Relaxed structures from a DFT study of an adlayer of atomic Si on Al/Cu-terminated θ-CuAl2(101)

They can include metastable forms and reference structures, such as a clean host or a free molecule. Learned potentials proposed many of the starting structures, and made any amorphous part.

A slab (Al48Cu24Si15), relaxed in rev-vdW-DF2 with the first 30 atoms held:
87
Lattice="12.0884 0 0 -3.0221 11.6434 0 0 0 22.5" pbc="T T F"
Al 3.979 2.763 6
Al 10.023 2.763 6
Al 0.957 6.644 6
Al 7.001 6.644 6
Al -2.065 10.525 6
Al 3.979 10.525 6
Cu 0 1.254 6.348
Cu 6.044 1.254 6.348
Cu 3.022 5.135 6.348
Cu 9.066 5.135 6.348
Cu 0 9.016 6.348
Cu 6.044 9.016 6.348
Al 0.957 3.626 6.696
Al 7.001 3.626 6.696
Al 3.979 7.507 6.696
Al 10.023 7.507 6.696
Al 0.957 11.388 6.696
Al 7.001 11.388 6.696
Al 2.065 1.235 7.896
Al 8.11 1.235 7.896
Al -0.957 5.116 7.896
Al 5.088 5.116 7.896
Al 2.065 8.997 7.896
Al 8.11 8.997 7.896
Cu 3.022 3.607 8.244
Cu 9.066 3.607 8.244
Cu 0 7.488 8.244
Cu 6.044 7.488 8.244
Cu 3.022 11.369 8.244
Cu 9.066 11.369 8.244
Al 5.058 2.07 8.587
Al 11.109 2.078 8.574
Al 2.062 5.962 8.588
Al 8.11 5.97 8.575
Al -0.982 9.865 8.553
Al 5.083 9.855 8.589
Al 0.939 3.552 9.834
Al 6.992 3.586 9.782
Al 3.997 7.461 9.779
Al 10.028 7.458 9.751
Al 0.965 11.323 9.795
Al 7.02 11.347 9.827
Cu 0.007 5.872 10.118
Cu 6.058 5.916 10.127
Cu 2.983 2.082 10.181
Cu 9.049 2.085 10.161
Cu 3.036 9.838 10.178
Cu 9.071 9.829 10.171
Al 7.05 0.555 10.41
Al 3.983 4.459 10.437
Al 7.063 8.326 10.444
Al 0.929 0.555 10.451
Al 10.022 4.426 10.472
Al 1.018 8.328 10.452
Al 5.055 2.033 11.606
Al -0.907 9.814 11.574
Al 11.066 2.043 11.683
Al 1.938 5.958 11.709
Al 7.985 5.984 11.743
Al 5.122 9.832 11.684
Cu 2.999 0.485 12.02
Cu 9.236 8.262 12.039
Cu 9.016 0.453 12.108
Cu 5.939 4.347 12.147
Cu 3.171 8.27 12.059
Cu -0.15 4.365 12.239
Al -0.784 6.824 12.225
Al 8.195 2.95 12.306
Al 5.194 6.739 12.292
Al 2.022 2.905 12.445
Al 7.983 10.618 12.449
Al 1.918 10.559 12.539
Si 6.734 0.643 13.034
Si 3.688 4.655 13.141
Si 0.832 0.534 13.219
Si 7.038 8.358 13.3
Si 9.728 4.975 13.396
Si 1.119 8.14 13.42
Si -1.237 8.702 14.048
Si 10.02 1.4 14.085
Si -0.016 2.672 14.081
Si 6.327 2.87 14.066
Si 4.689 8.644 14.08
Si -0.278 10.93 14.13
Si 3.032 6.806 14.18
Si 8.956 7.153 14.273
Si 8.703 3.284 14.781

A slab (Al48Cu24Si15), relaxed in rev-vdW-DF2 with the first 30 atoms held:
87
Lattice="12.0884 0 0 -3.0221 11.6434 0 0 0 22.5" pbc="T T F"
Al 3.979 2.763 6
Al 10.023 2.763 6
Al 0.957 6.644 6
Al 7.001 6.644 6
Al -2.065 10.525 6
Al 3.979 10.525 6
Cu 0 1.254 6.348
Cu 6.044 1.254 6.348
Cu 3.022 5.135 6.348
Cu 9.066 5.135 6.348
Cu 0 9.016 6.348
Cu 6.044 9.016 6.348
Al 0.957 3.626 6.696
Al 7.001 3.626 6.696
Al 3.979 7.507 6.696
Al 10.023 7.507 6.696
Al 0.957 11.388 6.696
Al 7.001 11.388 6.696
Al 2.065 1.235 7.896
Al 8.11 1.235 7.896
Al -0.957 5.116 7.896
Al 5.088 5.116 7.896
Al 2.065 8.997 7.896
Al 8.11 8.997 7.896
Cu 3.022 3.607 8.244
Cu 9.066 3.607 8.244
Cu 0 7.488 8.244
Cu 6.044 7.488 8.244
Cu 3.022 11.369 8.244
Cu 9.066 11.369 8.244
Al 5.041 9.839 8.546
Al 5.097 2.095 8.599
Al 11.123 2.094 8.555
Al 2.071 5.966 8.578
Al 8.107 5.994 8.569
Al -0.978 9.838 8.567
Al 6.973 11.334 9.688
Al 0.972 3.541 9.759
Al 7.04 3.618 9.82
Al 3.969 7.493 9.776
Al 10.032 7.455 9.805
Al 0.935 11.325 9.803
Cu 9.065 2.059 10.134
Cu 0.002 5.92 10.13
Cu 6.062 5.956 10.145
Cu 9.058 9.8 10.134
Cu 3.039 2.023 10.157
Cu 2.989 9.864 10.181
Al 1.003 0.525 10.427
Al 6.997 0.571 10.443
Al 4.074 4.398 10.377
Al 0.992 8.33 10.398
Al 9.952 4.481 10.474
Al 7.036 8.257 10.54
Al 5.11 9.767 11.547
Al 11.072 2.038 11.595
Al 2.089 5.947 11.612
Al -0.994 9.738 11.662
Al 4.976 2.083 11.824
Al 8.028 5.945 11.839
Cu 9.054 0.458 12.002
Cu 0.036 4.342 11.99
Cu 6.065 4.347 12.128
Cu 2.963 8.299 12.12
Cu 9.048 8.269 12.119
Cu 2.944 0.473 12.171
Al 8.021 10.647 12.246
Al 5.052 6.807 12.293
Al 2.089 2.93 12.391
Al 8.156 2.962 12.381
Al -1.172 6.553 12.355
Al 2.135 10.846 12.433
Si 3.82 4.598 12.972
Si 0.641 8.14 13.046
Si 0.626 0.689 13.078
Si 6.923 0.851 13.101
Si 10.18 4.085 13.428
Si 0.108 2.896 14.04
Si 4.46 8.864 13.982
Si -0.008 10.505 14.025
Si 5.977 10.772 14.007
Si 7.774 8.998 14.185
Si 6.966 5.115 14.302
Si 9.169 6.041 14.35
Si -2.012 8.357 14.407
Si 6.178 7.348 14.531
Si 2.099 9.249 14.516

A slab (Al48Cu24Si15), relaxed in rev-vdW-DF2 with the first 30 atoms held:
87
Lattice="12.0884 0 0 -3.0221 11.6434 0 0 0 22.5" pbc="T T F"
Al 3.979 2.763 6
Al 10.023 2.763 6
Al 0.957 6.644 6
Al 7.001 6.644 6
Al -2.065 10.525 6
Al 3.979 10.525 6
Cu 0 1.254 6.348
Cu 6.044 1.254 6.348
Cu 3.022 5.135 6.348
Cu 9.066 5.135 6.348
Cu 0 9.016 6.348
Cu 6.044 9.016 6.348
Al 0.957 3.626 6.696
Al 7.001 3.626 6.696
Al 3.979 7.507 6.696
Al 10.023 7.507 6.696
Al 0.957 11.388 6.696
Al 7.001 11.388 6.696
Al 2.065 1.235 7.896
Al 8.11 1.235 7.896
Al -0.957 5.116 7.896
Al 5.088 5.116 7.896
Al 2.065 8.997 7.896
Al 8.11 8.997 7.896
Cu 3.022 3.607 8.244
Cu 9.066 3.607 8.244
Cu 0 7.488 8.244
Cu 6.044 7.488 8.244
Cu 3.022 11.369 8.244
Cu 9.066 11.369 8.244
Al 5.067 2.083 8.552
Al 11.102 2.066 8.595
Al 2.049 5.95 8.57
Al 8.118 5.994 8.584
Al -0.983 9.854 8.598
Al 5.081 9.852 8.583
Al 0.97 3.554 9.781
Al 7.009 3.584 9.773
Al 3.99 7.441 9.754
Al 0.958 11.325 9.769
Al 7.008 11.332 9.806
Al 10.039 7.47 9.855
Cu 3.02 9.793 10.134
Cu 3.016 2.048 10.179
Cu 9.04 2.096 10.188
Cu 0.01 5.937 10.152
Cu 6.066 5.973 10.155
Cu 9.067 9.823 10.199
Al 7.057 0.555 10.336
Al 10.074 4.434 10.431
Al 3.982 4.452 10.416
Al 0.996 0.526 10.488
Al 0.969 8.296 10.472
Al 7.061 8.347 10.52
Al 5.109 2.035 11.573
Al 11.105 1.98 11.627
Al 2.039 5.91 11.659
Al 8.115 5.898 11.659
Al -0.965 9.798 11.686
Al 5.101 9.845 11.658
Cu 5.983 4.374 11.996
Cu 3.15 8.211 12.035
Cu 3.098 0.467 12.11
Cu 9.094 0.473 12.067
Cu 0.01 4.348 12.065
Cu 9.114 8.306 12.248
Al 1.821 10.317 12.346
Al 2.029 2.9 12.403
Al -0.792 6.811 12.39
Al 5.261 6.93 12.378
Al 8.224 10.895 12.403
Al 8.006 2.867 12.493
Si 6.913 0.432 12.91
Si 9.934 4.39 13.134
Si 3.802 4.505 13.168
Si 1.001 0.71 13.462
Si 1.218 7.936 13.487
Si 7.255 7.511 13.71
Si -0.137 2.833 13.942
Si 4.828 1.034 13.988
Si 3.252 6.703 14.011
Si 5.79 3.237 14.092
Si 9.263 6.36 14.302
Si -1.828 8.549 14.438
Si 8.121 9.542 14.478
Si -0.093 11.398 14.499
Si 0.27 9.179 15.311

A slab (Al48Cu24Si15), relaxed in rev-vdW-DF2 with the first 30 atoms held:
87
Lattice="12.0884 0 0 -3.0221 11.6434 0 0 0 22.5" pbc="T T F"
Al 3.979 2.763 6
Al 10.023 2.763 6
Al 0.957 6.644 6
Al 7.001 6.644 6
Al -2.065 10.525 6
Al 3.979 10.525 6
Cu 0 1.254 6.348
Cu 6.044 1.254 6.348
Cu 3.022 5.135 6.348
Cu 9.066 5.135 6.348
Cu 0 9.016 6.348
Cu 6.044 9.016 6.348
Al 0.957 3.626 6.696
Al 7.001 3.626 6.696
Al 3.979 7.507 6.696
Al 10.023 7.507 6.696
Al 0.957 11.388 6.696
Al 7.001 11.388 6.696
Al 2.065 1.235 7.896
Al 8.11 1.235 7.896
Al -0.957 5.116 7.896
Al 5.088 5.116 7.896
Al 2.065 8.997 7.896
Al 8.11 8.997 7.896
Cu 3.022 3.607 8.244
Cu 9.066 3.607 8.244
Cu 0 7.488 8.244
Cu 6.044 7.488 8.244
Cu 3.022 11.369 8.244
Cu 9.066 11.369 8.244
Al 5.034 9.824 8.542
Al 5.085 2.091 8.604
Al 11.122 2.096 8.556
Al 2.08 5.972 8.588
Al 8.117 5.994 8.58
Al -0.968 9.836 8.564
Al 6.962 11.334 9.646
Al 0.983 3.522 9.764
Al 7.019 3.608 9.806
Al 3.987 7.483 9.817
Al 10.062 7.453 9.826
Al 0.942 11.323 9.816
Cu 9.047 2.067 10.12
Cu 0.022 5.919 10.139
Cu 9.081 9.767 10.119
Cu 3.027 2.023 10.185
Cu 6.061 5.974 10.164
Cu 2.999 9.856 10.177
Al 1.017 0.479 10.438
Al 4.058 4.414 10.389
Al 9.994 4.466 10.447
Al 0.992 8.348 10.421
Al 6.984 0.576 10.459
Al 7.051 8.277 10.508
Al 5.101 9.764 11.54
Al 11.04 2.003 11.618
Al 2.074 5.959 11.63
Al 8.071 5.944 11.714
Al -0.991 9.753 11.711
Al 5.025 2.072 11.809
Cu 9.037 0.464 11.951
Cu 0.045 4.288 11.971
Cu 6.051 4.358 12.115
Cu 2.991 8.295 12.144
Al 7.928 10.604 12.131
Cu 2.965 0.49 12.198
Cu 9.072 8.259 12.209
Al 8.07 2.916 12.383
Al -1.018 6.59 12.377
Al 5.207 6.822 12.419
Al 2.22 10.893 12.395
Al 2.108 2.941 12.465
Si 3.81 4.652 12.983
Si 0.627 0.728 13.108
Si 0.71 8.208 13.106
Si 7.041 0.802 13.293
Si 10.06 4.241 13.26
Si -0.019 2.914 14.015
Si 4.518 8.852 13.983
Si 0.125 10.551 14.027
Si 5.909 10.798 13.972
Si 9.125 6.494 14.088
Si -2.287 10.15 14.112
Si 7.077 5.223 14.162
Si 7.717 9.022 14.186
Si 2.225 9.327 14.52
Si 6.156 7.359 14.858

A slab (Al48Cu24Si18), relaxed in rev-vdW-DF2 with the first 30 atoms held:
90
Lattice="12.0884 0 0 -3.0221 11.6434 0 0 0 22.5" pbc="T T F"
Al 3.979 2.763 6
Al 10.023 2.763 6
Al 0.957 6.644 6
Al 7.001 6.644 6
Al -2.065 10.525 6
Al 3.979 10.525 6
Cu 0 1.254 6.348
Cu 6.044 1.254 6.348
Cu 3.022 5.135 6.348
Cu 9.066 5.135 6.348
Cu 0 9.016 6.348
Cu 6.044 9.016 6.348
Al 0.957 3.626 6.696
Al 7.001 3.626 6.696
Al 3.979 7.507 6.696
Al 10.023 7.507 6.696
Al 0.957 11.388 6.696
Al 7.001 11.388 6.696
Al 2.065 1.235 7.896
Al 8.11 1.235 7.896
Al -0.957 5.116 7.896
Al 5.088 5.116 7.896
Al 2.065 8.997 7.896
Al 8.11 8.997 7.896
Cu 3.022 3.607 8.244
Cu 9.066 3.607 8.244
Cu 0 7.488 8.244
Cu 6.044 7.488 8.244
Cu 3.022 11.369 8.244
Cu 9.066 11.369 8.244
Al 11.122 2.087 8.543
Al 5.026 2.06 8.59
Al 2.06 5.975 8.563
Al 8.091 5.965 8.566
Al 5.065 9.841 8.582
Al -0.949 9.873 8.582
Al 0.986 3.583 9.727
Al 6.973 3.586 9.735
Al 10.054 7.442 9.755
Al 3.953 7.454 9.799
Al 7.021 11.353 9.762
Al 0.988 11.336 9.869
Cu 9.063 2.05 10.11
Cu 0.032 5.953 10.149
Cu 6.035 5.96 10.146
Cu 3.044 9.798 10.161
Cu 9.094 9.804 10.166
Cu 3.005 2.025 10.252
Al 4.081 4.375 10.44
Al 10.113 4.398 10.414
Al 1.034 0.476 10.525
Al 6.992 0.627 10.486
Al 0.997 8.329 10.497
Al 7.057 8.328 10.487
Al 11.247 2.037 11.507
Al 2.172 5.914 11.539
Al 8.162 5.884 11.523
Al 5.168 9.875 11.549
Al 5.117 2.104 11.683
Al -0.975 9.656 11.652
Cu -0.019 4.366 11.968
Cu 9.094 8.09 12.007
Cu 9.172 0.607 12.09
Cu 6.1 4.437 12.089
Al 8.283 3.184 12.197
Cu 3.034 8.282 12.203
Cu 3.087 0.353 12.266
Al 2.181 3.116 12.329
Al 5.309 7.115 12.304
Al 8.167 10.691 12.318
Al 2.276 10.774 12.317
Al -0.695 6.789 12.423
Si 4.386 11.482 13.521
Si 1.438 7.023 13.79
Si -0.019 3.175 13.933
Si 10.733 1.199 14.007
Si 7.96 8.716 14.026
Si -1.294 10.582 14.02
Si 6.096 3.1 14.103
Si 2.946 5.223 14.114
Si 4.526 9.154 14.103
Si 4.047 1.797 14.158
Si 5.3 5.421 14.22
Si -1.796 8.211 14.192
Si 8.418 1.828 14.318
Si 2.24 9.101 14.502
Si 0.907 11.114 14.582
Si 2.193 3.12 14.926
Si 6.085 7.615 15.021
Si 8.65 10.888 14.965

A slab (Al48Cu24Si18), relaxed in rev-vdW-DF2 with the first 30 atoms held:
90
Lattice="12.0884 0 0 -3.0221 11.6434 0 0 0 22.5" pbc="T T F"
Al 3.979 2.763 6
Al 10.023 2.763 6
Al 0.957 6.644 6
Al 7.001 6.644 6
Al -2.065 10.525 6
Al 3.979 10.525 6
Cu 0 1.254 6.348
Cu 6.044 1.254 6.348
Cu 3.022 5.135 6.348
Cu 9.066 5.135 6.348
Cu 0 9.016 6.348
Cu 6.044 9.016 6.348
Al 0.957 3.626 6.696
Al 7.001 3.626 6.696
Al 3.979 7.507 6.696
Al 10.023 7.507 6.696
Al 0.957 11.388 6.696
Al 7.001 11.388 6.696
Al 2.065 1.235 7.896
Al 8.11 1.235 7.896
Al -0.957 5.116 7.896
Al 5.088 5.116 7.896
Al 2.065 8.997 7.896
Al 8.11 8.997 7.896
Cu 3.022 3.607 8.244
Cu 9.066 3.607 8.244
Cu 0 7.488 8.244
Cu 6.044 7.488 8.244
Cu 3.022 11.369 8.244
Cu 9.066 11.369 8.244
Al 5.063 2.064 8.567
Al 11.154 2.131 8.579
Al 2.069 5.985 8.569
Al 8.064 5.954 8.559
Al -0.98 9.835 8.568
Al 5.123 9.885 8.598
Al 7.031 3.557 9.744
Al 10.032 7.427 9.718
Al 0.967 3.575 9.846
Al 4.003 7.474 9.82
Al 0.945 11.323 9.783
Al 7.027 11.417 9.789
Cu 0.029 5.953 10.14
Cu 3.037 9.845 10.115
Cu 3.049 2.014 10.183
Cu 9.116 2.117 10.199
Cu 5.999 5.92 10.182
Cu 9.024 9.838 10.172
Al 7.014 8.251 10.404
Al 0.932 8.375 10.436
Al 1.013 0.506 10.506
Al 7.073 0.604 10.492
Al 4.027 4.359 10.472
Al 10.117 4.45 10.509
Al 5.125 2.035 11.646
Al 11.237 2.033 11.641
Al 8.055 5.886 11.573
Al 2.115 6.02 11.57
Al -1.01 9.786 11.558
Al 5.022 9.891 11.65
Cu 9.076 8.129 11.923
Cu 6.145 4.283 12.002
Cu 2.932 8.316 12.004
Cu 9.139 0.536 12.076
Cu 3.109 0.385 12.172
Cu 0.107 4.509 12.182
Al 2.025 2.776 12.345
Al -0.815 6.935 12.324
Al 7.718 10.23 12.323
Al 2.349 10.896 12.32
Al 4.957 6.645 12.387
Al 8.216 3.029 12.544
Si 3.695 4.599 13.3
Si 10.051 4.577 13.382
Si 1.281 7.917 13.712
Si 5.754 8.591 13.772
Si 8.923 6.627 13.879
Si -0.312 9.925 14.009
Si 4.515 1.215 14.118
Si 0.254 1.744 14.104
Si 5.606 3.334 14.118
Si 1.593 5.5 14.115
Si 10.351 0.392 14.238
Si 8.132 1.208 14.235
Si 9.64 8.852 14.178
Si 3.456 9.129 14.255
Si 2.295 0.575 14.575
Si -0.16 4.014 14.696
Si 3.279 11.431 14.717
Si 7.568 9.763 14.947

A slab (Al48Cu24Si18), relaxed in rev-vdW-DF2 with the first 30 atoms held:
90
Lattice="12.0884 0 0 -3.0221 11.6434 0 0 0 22.5" pbc="T T F"
Al 3.979 2.763 6
Al 10.023 2.763 6
Al 0.957 6.644 6
Al 7.001 6.644 6
Al -2.065 10.525 6
Al 3.979 10.525 6
Cu 0 1.254 6.348
Cu 6.044 1.254 6.348
Cu 3.022 5.135 6.348
Cu 9.066 5.135 6.348
Cu 0 9.016 6.348
Cu 6.044 9.016 6.348
Al 0.957 3.626 6.696
Al 7.001 3.626 6.696
Al 3.979 7.507 6.696
Al 10.023 7.507 6.696
Al 0.957 11.388 6.696
Al 7.001 11.388 6.696
Al 2.065 1.235 7.896
Al 8.11 1.235 7.896
Al -0.957 5.116 7.896
Al 5.088 5.116 7.896
Al 2.065 8.997 7.896
Al 8.11 8.997 7.896
Cu 3.022 3.607 8.244
Cu 9.066 3.607 8.244
Cu 0 7.488 8.244
Cu 6.044 7.488 8.244
Cu 3.022 11.369 8.244
Cu 9.066 11.369 8.244
Al 5.06 2.097 8.581
Al 11.094 2.093 8.58
Al 2.067 5.987 8.551
Al 8.092 5.972 8.551
Al -0.902 9.899 8.583
Al 5.123 9.899 8.579
Al 10.044 7.467 9.747
Al 0.941 3.596 9.761
Al 6.995 3.591 9.795
Al 4.019 7.449 9.778
Al 1.034 11.365 9.886
Al 7.053 11.369 9.908
Cu 0.015 5.962 10.145
Cu 9.132 9.845 10.123
Cu 2.995 2.056 10.238
Cu 6.071 5.959 10.18
Cu 3.068 9.823 10.171
Cu 9.057 2.071 10.259
Al 4.021 4.423 10.434
Al 10.096 4.422 10.434
Al 7.083 8.321 10.445
Al 1.024 0.529 10.454
Al 7.091 0.503 10.451
Al 1.014 8.333 10.485
Al 2.131 6.015 11.485
Al 8.222 6.049 11.466
Al 5.106 2.103 11.599
Al -0.931 9.79 11.614
Al 5.192 9.81 11.553
Al 11.084 2.119 11.733
Cu 3.198 8.206 12.038
Cu 9.177 8.253 12.009
Cu 5.983 4.439 12.102
Cu -0.059 4.467 12.109
Cu 9.251 0.427 12.319
Cu 3.266 0.506 12.258
Al 1.648 2.465 12.361
Al 7.707 2.528 12.356
Al -0.741 7.067 12.393
Al 2.329 10.594 12.447
Al 8.358 10.598 12.383
Al 5.35 6.877 12.575
Si 1.974 4.616 13.561
Si 8.194 4.722 13.551
Si 7.442 8.357 13.555
Si 6.38 0.818 13.727
Si 0.368 0.699 13.756
Si 1.554 8.262 13.804
Si 0.133 10.191 13.807
Si 10.431 3.997 13.919
Si 4.331 4.386 13.87
Si 5.643 9.824 14.093
Si 4.389 2.005 14.221
Si 10.382 1.667 14.291
Si 0.002 5.686 14.446
Si 3.869 8.217 14.442
Si 8.455 0.408 14.838
Si 2.541 0.611 14.764
Si 7.103 6.443 14.794
Si 4.804 6.19 15.384

A slab (Al48Cu24Si18), relaxed in rev-vdW-DF2 with the first 30 atoms held:
90
Lattice="12.0884 0 0 -3.0221 11.6434 0 0 0 22.5" pbc="T T F"
Al 3.979 2.763 6
Al 10.023 2.763 6
Al 0.957 6.644 6
Al 7.001 6.644 6
Al -2.065 10.525 6
Al 3.979 10.525 6
Cu 0 1.254 6.348
Cu 6.044 1.254 6.348
Cu 3.022 5.135 6.348
Cu 9.066 5.135 6.348
Cu 0 9.016 6.348
Cu 6.044 9.016 6.348
Al 0.957 3.626 6.696
Al 7.001 3.626 6.696
Al 3.979 7.507 6.696
Al 10.023 7.507 6.696
Al 0.957 11.388 6.696
Al 7.001 11.388 6.696
Al 2.065 1.235 7.896
Al 8.11 1.235 7.896
Al -0.957 5.116 7.896
Al 5.088 5.116 7.896
Al 2.065 8.997 7.896
Al 8.11 8.997 7.896
Cu 3.022 3.607 8.244
Cu 9.066 3.607 8.244
Cu 0 7.488 8.244
Cu 6.044 7.488 8.244
Cu 3.022 11.369 8.244
Cu 9.066 11.369 8.244
Al 11.094 2.07 8.536
Al 5.049 2.081 8.588
Al 2.046 5.956 8.566
Al 8.095 5.98 8.566
Al 5.084 9.85 8.603
Al -0.945 9.9 8.576
Al 0.96 3.573 9.717
Al 7.005 3.577 9.744
Al 10.023 7.476 9.733
Al 3.977 7.431 9.766
Al 0.995 11.384 9.813
Al 7.019 11.356 9.756
Cu 9.038 2.035 10.144
Cu 6.059 5.97 10.14
Cu 3.004 2.053 10.223
Cu 0.028 5.971 10.17
Cu 3.083 9.815 10.165
Cu 9.061 9.826 10.167
Al 4.087 4.42 10.43
Al 10.13 4.37 10.39
Al 0.992 0.528 10.494
Al 0.964 8.315 10.497
Al 6.945 8.42 10.498
Al 7.015 0.526 10.613
Al 11.201 2.011 11.512
Al 8.203 5.939 11.481
Al 5.163 2.116 11.625
Al 2.088 5.917 11.644
Al -0.985 9.744 11.603
Cu 0.027 4.313 11.973
Cu 6.174 4.441 12.027
Cu 3.046 8.169 12.009
Cu 9.039 8.178 12.027
Al 5.053 9.917 11.974
Cu 9.164 0.55 12.101
Cu 3 0.475 12.196
Al 1.867 10.372 12.241
Al 2.338 3.227 12.314
Al 8.419 3.213 12.254
Al -1.136 6.58 12.289
Al 5.319 7.083 12.3
Al 8.026 10.623 12.347
Si 0.182 2.957 13.916
Si 10.463 1.302 14.017
Si -1.638 8.547 14.017
Si -1.256 10.907 14.005
Si 4.234 1.889 14.079
Si 6.432 3.066 14.057
Si 3.189 5.204 14.091
Si 2.193 7.325 14.067
Si -1.185 4.88 14.165
Si 5.553 5.291 14.236
Si 8.07 8.778 14.18
Si 4.116 8.877 14.227
Si 1.059 11.229 14.451
Si 9.076 3.219 14.688
Si -0.078 6.95 14.807
Si 6.066 7.554 14.812
Si 2.4 3.153 14.977
Si 8.648 11.061 14.959

A slab (Al48Cu24Si21), relaxed in rev-vdW-DF2 with the first 30 atoms held:
93
Lattice="12.0884 0 0 -3.0221 11.6434 0 0 0 22.5" pbc="T T F"
Al 3.979 2.763 6
Al 10.023 2.763 6
Al 0.957 6.644 6
Al 7.001 6.644 6
Al -2.065 10.525 6
Al 3.979 10.525 6
Cu 0 1.254 6.348
Cu 6.044 1.254 6.348
Cu 3.022 5.135 6.348
Cu 9.066 5.135 6.348
Cu 0 9.016 6.348
Cu 6.044 9.016 6.348
Al 0.957 3.626 6.696
Al 7.001 3.626 6.696
Al 3.979 7.507 6.696
Al 10.023 7.507 6.696
Al 0.957 11.388 6.696
Al 7.001 11.388 6.696
Al 2.065 1.235 7.896
Al 8.11 1.235 7.896
Al -0.957 5.116 7.896
Al 5.088 5.116 7.896
Al 2.065 8.997 7.896
Al 8.11 8.997 7.896
Cu 3.022 3.607 8.244
Cu 9.066 3.607 8.244
Cu 0 7.488 8.244
Cu 6.044 7.488 8.244
Cu 3.022 11.369 8.244
Cu 9.066 11.369 8.244
Al 11.111 2.094 8.547
Al 5.046 2.087 8.599
Al 2.039 5.951 8.576
Al 8.095 5.957 8.589
Al 5.044 9.834 8.559
Al -0.918 9.871 8.568
Al 7.018 11.34 9.695
Al 0.95 3.529 9.783
Al 6.984 3.622 9.75
Al 10.035 7.425 9.755
Al 3.947 7.452 9.785
Al 1.005 11.366 9.815
Cu 9.04 2.072 10.094
Cu 9.14 9.82 10.111
Cu 0.044 5.883 10.163
Cu 6.068 5.972 10.187
Cu 3.032 9.819 10.204
Cu 3.003 2.065 10.266
Al 1.045 8.3 10.427
Al 1.007 0.537 10.521
Al 6.957 0.605 10.481
Al 4.08 4.416 10.451
Al 10.103 4.381 10.454
Al 7.08 8.316 10.485
Al 5.15 9.814 11.542
Al 11.106 2.001 11.622
Al 2.123 5.966 11.63
Al -0.851 9.748 11.575
Al 5.115 2.078 11.723
Al 8.202 5.995 11.69
Cu 9.123 0.466 11.899
Cu 9.132 8.302 12.026
Cu 3.097 0.377 12.135
Cu -0.046 4.266 12.142
Cu 6.128 4.428 12.09
Al 8.186 2.917 12.229
Al -0.711 7.04 12.17
Cu 2.995 8.274 12.232
Al 8.107 10.689 12.223
Al 2.355 3.342 12.342
Al 5.25 7.062 12.305
Al 2.28 10.852 12.486
Si 9.906 4.865 13.265
Si 0.804 0.563 13.437
Si 4.55 11.363 13.617
Si 0.401 2.842 14.08
Si 1.608 6.936 14.095
Si -1.674 8.577 14.14
Si 8.05 8.852 14.091
Si 4.63 9.004 14.104
Si -0.484 10.669 14.09
Si 9.469 1.015 14.178
Si 6.404 3.243 14.213
Si 4.592 1.541 14.252
Si 5.553 5.489 14.271
Si 3.219 5.209 14.361
Si 2.345 9.15 14.512
Si -0.689 6.434 14.678
Si 8.82 3.247 14.762
Si 2.708 2.995 14.859
Si 8.243 11.187 14.872
Si 6.274 7.647 15.165
Si 1.309 11.094 15.596

A slab (Al48Cu24Si21), relaxed in rev-vdW-DF2 with the first 30 atoms held:
93
Lattice="12.0884 0 0 -3.0221 11.6434 0 0 0 22.5" pbc="T T F"
Al 3.979 2.763 6
Al 10.023 2.763 6
Al 0.957 6.644 6
Al 7.001 6.644 6
Al -2.065 10.525 6
Al 3.979 10.525 6
Cu 0 1.254 6.348
Cu 6.044 1.254 6.348
Cu 3.022 5.135 6.348
Cu 9.066 5.135 6.348
Cu 0 9.016 6.348
Cu 6.044 9.016 6.348
Al 0.957 3.626 6.696
Al 7.001 3.626 6.696
Al 3.979 7.507 6.696
Al 10.023 7.507 6.696
Al 0.957 11.388 6.696
Al 7.001 11.388 6.696
Al 2.065 1.235 7.896
Al 8.11 1.235 7.896
Al -0.957 5.116 7.896
Al 5.088 5.116 7.896
Al 2.065 8.997 7.896
Al 8.11 8.997 7.896
Cu 3.022 3.607 8.244
Cu 9.066 3.607 8.244
Cu 0 7.488 8.244
Cu 6.044 7.488 8.244
Cu 3.022 11.369 8.244
Cu 9.066 11.369 8.244
Al 11.111 2.083 8.538
Al 5.08 2.098 8.613
Al 2.056 5.97 8.573
Al 8.091 5.973 8.586
Al 5.028 9.807 8.555
Al -0.923 9.882 8.573
Al 0.974 3.583 9.747
Al 7.008 11.286 9.694
Al 7.014 3.639 9.794
Al 10.044 7.412 9.761
Al 3.948 7.466 9.811
Al 0.974 11.35 9.859
Cu 9.072 2.038 10.149
Cu 9.115 9.77 10.112
Cu 0.02 5.946 10.17
Cu 6.052 5.981 10.191
Cu 3.02 9.812 10.184
Cu 3.039 2.089 10.263
Al 1.109 0.537 10.398
Al 4.004 4.47 10.414
Al 7.039 0.555 10.467
Al 10.024 4.43 10.453
Al 0.977 8.333 10.507
Al 7.057 8.301 10.527
Al 11.237 2.016 11.457
Al 5.144 2.095 11.627
Al -0.935 9.742 11.615
Al 5.135 9.834 11.562
Al 8.152 5.831 11.742
Al 2.052 5.954 11.664
Cu 9.255 0.421 11.979
Cu -0.049 4.294 11.99
Cu 9.11 8.132 11.988
Cu 5.953 4.456 12.078
Cu 3.126 0.445 12.244
Cu 2.961 8.312 12.206
Al 8.535 10.987 12.154
Al 8.044 2.777 12.263
Al 5.197 7.058 12.323
Al 2.382 10.923 12.338
Al 2.262 3.239 12.412
Al -0.842 6.779 12.396
Si 7.731 0.061 13.762
Si 7.696 8.639 13.82
Si 0.164 2.86 13.989
Si 8.526 4.594 14.033
Si 1.422 7.186 14.021
Si 4.533 9.148 13.996
Si -1.36 10.822 14.032
Si 5.81 3.137 14.095
Si 10.835 4.763 14.068
Si 6.964 10.936 14.145
Si 3.841 1.886 14.175
Si 2.852 5.324 14.157
Si -2.046 8.539 14.207
Si 5.187 5.412 14.258
Si 2.287 9.285 14.514
Si 11.937 0.561 14.649
Si 0.87 11.222 14.569
Si 7.897 2.388 14.832
Si 5.988 7.537 15.029
Si -0.617 6.811 15.15
Si 2.185 3.289 15.175
